Computed values

With DFT-r2SCAN, we obtain for LaRuSi (P4/nmm, No. 129) a density of 6.86 g/cm³, an energy above competing phases of -31 meV/atom and a states at Fermi level of 0.73 per eV per atom.
With DFT-r2SCAN, we obtain for Tm₅Al₂O₂ (Imma, No. 74) a density of 8.04 g/cm³, an energy above competing phases of 119 meV/atom and a states at Fermi level of 0.42 per eV per atom.